DFT results

Compound & Symmetry & Functional & Modulus of elasticity in shear [GPa] & Young's modulus of elasticity [GPa] & Lateral contraction ratio ν & Density [g cm⁻³] & Bulk modulus [GPa] & Universal elastic anisotropy (A$_{U}$) \\
\hline
monoclinic Ho$_{3}$LiGe$_{2}$O$_{8}$F$_{2}$ & C2/c & r2SCAN & 67.0 & 167 & 0.25 & 6.97 & 109 & 0.09 \\